DFT results

Calculations on the hcp Ru(0001) / 7.3 N atoms per nm² / CsCl-type NiAl(110) junction (stack given from the bottom up, 13/7 in-plane cell matching, maximum strain 1.1%, parallel close-packed rows) with RPBE (remark: the same calculation in r2SCAN missed its lab check; an idealized interface; the parted faces rebuild; a lower structure may exist) yield a work of separation (at the weakest cut) of 2.00 J/m². Calculations on the symmetrical Σ5 (210) tilt boundary about [001] in fcc aluminum with PBEsol (remark: not checked against measurements) yield a work of separation of 1.81 J/m². With PBEsol, we obtain for the (22-41)[1-100] symmetric tilt grain boundary in AlB2-type TiB2 (remark: not checked against measurements) a work of separation of 6.02 J/m². Calculations on the Σ21 (4-21)[11-2] symmetric tilt grain boundary in fcc Au with PBEsol (remark: not checked against measurements) yield a work of separation of 1.98 J/m². Calculations on the Ti-terminated C49 TiSi2(010) / 3.2 O atoms per nm² / Si2-terminated C49 TiSi2(010) junction (from bottom to top, no twist between close-packed directions) with RPBE (remark: the same calculation in r2SCAN missed its lab check; an idealized interface) yield a work of separation (at the weakest cut) of 1.85 J/m². Calculations on the Σ3 (11 11 -4)/(1 1 16) ATGB with a [1-10] tilt axis in bcc-W with r²SCAN (remark: not checked against measurements) yield a work of separation of 6.16 J/m². Calculations on the Σ83(119)[1-10] symmetric tilt grain boundary in fcc copper with PBEsol (remark: not checked against measurements; the cut leaves faces that lie above the crystal's plain ones; may depend on the cell's size) yield a work of separation of 3.33 J/m². With PBEsol, we obtain for the Σ5 (310)[001] symmetric tilt grain boundary in CsCl-type IrAl (remark: not checked against measurements) a work of separation of 3.85 J/m². Calculations on the Σ3 (77-5)/(-1 -1 11)[1-10] asymmetric tilt grain boundary in fcc Rh with r²SCAN (remark: not checked against measurements) yield a work of separation of 3.90 J/m². Calculations on the Σ51 (117)[1-10] symmetric tilt grain boundary in rock-salt TiN with PBEsol (remark: not checked against measurements) yield a work of separation of 1.64 J/m². Calculations on the Σ51 (551)[1-10] symmetric tilt grain boundary in bcc Mo with PBEsol (remark: not checked against measurements) yield a work of separation of 4.84 J/m². With r²SCAN, we obtain for the TiC (B1) Σ3(22-1)/(001)[1-10] ATGB (remark: not checked against measurements) a work of separation of 3.40 J/m². With RPBE, we obtain for the CsCl-type NiAl(110) / 6.9 Si atoms per nm² / CsCl-type NiAl(110) junction (listed from the bottom up, close-packed rows parallel) (remark: the same calculation in r2SCAN missed its lab check; an idealized interface; the parted faces rebuild; a lower structure may exist) a work of separation (at the weakest cut) of 2.63 J/m². Calculations on the (312) twin boundary in WSi2 with the C11b structure with RPBE (remark: not checked against measurements) yield a work of separation of 2.40 J/m². Calculations on the fcc Ir(111) / 6.9 B atoms per nm² / fcc Ir(111) junction (listed from the bottom up, close-packed rows parallel, the two leads twinned) with RPBE (remark: the same calculation in r2SCAN missed its lab check; an idealized interface) yield a work of separation (at the weakest cut) of 3.92 J/m². Calculations on the Σ3 (110) twist grain boundary in rock-salt TaC with RPBE (remark: not checked against measurements) yield a work of separation of 2.93 J/m². With PBEsol, we obtain for the Σ81 (778)[1-10] symmetric tilt grain boundary in bcc Ta (remark: not checked against measurements; a lower structure may exist; may depend on the cell's size) a work of separation of 4.66 J/m². Calculations on the (301)[010] symmetric tilt grain boundary in θ-CuAl2 with PBEsol (remark: not checked against measurements) yield a work of separation of 2.52 J/m². Calculations on Σ3 [1-10] asymmetric tilt grain boundary with (55-1)/(117) boundary planes in fcc Ag with PBEsol (remark: not checked against measurements; a lower structure may exist) yield a work of separation of 1.98 J/m². Calculations on [1-210] symmetric tilt grain boundary with (30-32) boundary plane in hcp Re with RPBE (remark: not checked against measurements) yield a work of separation of 4.90 J/m². With r²SCAN, we obtain for the Σ19 (32-50)[0001] symmetric tilt grain boundary in hcp Ru (remark: not checked against measurements; a lower structure may exist; the work of separation may be too high; may not be converged) a work of separation of 5.46 J/m². With PBEsol, we obtain for a twin boundary on the (10-11) plane of WC-structure WC (remark: not checked against measurements) a work of separation of 6.25 J/m². Calculations on [1-210] symmetric tilt grain boundary with (10-12) boundary plane in hcp Ti with r²SCAN (remark: not checked against measurements; r2SCAN puts another bulk phase lower) yield a work of separation of 3.67 J/m². With r²SCAN, we obtain for the Σ37 (743)[-111] symmetric tilt grain boundary in CsCl-type RhAl (remark: not checked against measurements; the work of separation may be too high; may not be converged; may depend on the cell's size) a work of separation of 3.34 J/m².